{"formula": "hydroxylated α-cristobalite SiO2(101) (single silanols, 4.9 OH/nm²)", "case": "band of the antisymmetric C-H stretch of CH3 bonded to N (the higher in wavenumber of 2 such; 6 modes per cell) at the reacting site after the step Ge-O-H* + Hf(NMe2)4 → Ge-O-Hf(NMe2)3* + HNMe2 (earlier: GeCl4 binds at O-H and loses Cl as HCl, then H2O replaces the grafted group's Cl with OH, releasing HCl (three times)), supercell cross-section 1.6 nm²", "xc": "rev-vdW-DF2", "remark": "such values missed their lab check in r2SCAN+rVV10; the product may have lower forms", "ω_harm (intensity-weighted mean) [cm-1]": 2987}